Compound & Case & Method & Remark & Transition level above valence band of monolayer WS2 (0/-1) [eV] \\
\hline
an S vacancy with added 2 F near the interface of amorphous HfO2 on monolayer WS2 & 1.5 Å into the monolayer WS2 from interface 1 & TASK & one site in one model; includes a wider rearrangement of the stack; the same calculation in HSE06 missed its lab check & 1.41 \\